Simulation summary

Calculations on Ag2InSnSb2 (space group R3m) (-2.25% uniaxial strain along [0001]) with r²SCAN yield an average transverse strain of 0.845 %.

Calculations on Ba2AlO3Cl (space group P4/nmm, #129) with MACE-MPA-0 (machine-learned potential) (remark: without LO-TO splitting) yield a highest-frequency Γ mode without LO–TO splitting of 688 cm^-1.

Calculations on Mg2LaHgP3 (space group P6_3/mmc, #194) (uniaxial [11-20] strain of +2.4%) with optPBE-vdW yield an average volume per atom of 24.8 Å³/atom.

With GGA-PBEsol, we obtain for Ga5Al2SbAs6 (space group R3m, #160) a heat of formation of -0.30 eV atom⁻¹.

With rev-vdW-DF2, we obtain for ordered HfS1.5Te0.5 (space group Pm, #6) (remark: doubtful: it includes the strain energy of another functional's geometry) a heat of formation of -1.48 eV atom⁻¹.

With HSE06+D3, we obtain for Te2Se (space group P6_3mc, #186) (uniaxial [1-100] strain of +3%) a calculated minimum direct band gap of 0.814 eV, an E(ε) − E(0) of 4.643 meV/atom and a tension-positive uniaxial stress of 1.608 GPa.

With mBEEF, we obtain for TaNiCuAl (space group F-43m) a near-Fermi-level density of states (DOS, window half-width ≈ 0.2 eV) of 0.442 states/eV per atom and a Fermi velocity averaged over the Fermi surface of 4.699 10⁵ m/s.

Calculations on HfCuNiAl (space group P63mc) with HSE12s yield a calculated electronic band gap of 0.00 eV.

Calculations on BaCu3O4 (space group Cmmm, #65) (uniaxial [001] strain of +1.5%) with HSE (remark: doubtful) yield a calculated electronic band gap of 2.65 eV.

Calculations on Ba2RuInO6 (space group Fm-3m, #225) with GGA-PBEsol (remark: not the ground state) yield a total magnetic moment per atom of 0.30 μB per atom.

With HSE, we obtain for Ir2InPb (space group P4/mmm, #123) (cell parameters taken from Ir2InGa) a near-Fermi-level density of states (DOS, window half-width ≈ 0.2 eV) of 0.226 states/eV per atom.

Calculations on CsZnP (space group P63/mmc) with DD-r²SCANH+SOC yield a calculated electronic band gap of 1.38 eV.

With HSE, we obtain for TiMoSi2C4 (space group P3m1, #156) (under an applied pressure of 16 GPa) an average volume per atom of 10.8 Å³/atom.

Calculations on Ag2PbTiS2Se2 (space group C2) with HSE (remark: doubtful: it relaxed to a cell whose proportions differ from the given one's by over 8%) yield a calculated minimum direct band gap of 2.086 eV.

Calculations on In5GaAsPSb4 (space group Cm, #8) with r²SCAN yield an average volume per atom of 31.3 Å³/atom.

Calculations on Ta2Rh2In (space group I4/mmm, #139) with PET-OMAD-S (machine-learned potential) (remark: without LO-TO splitting) yield a highest-frequency Γ mode without LO–TO splitting of 192 cm^-1.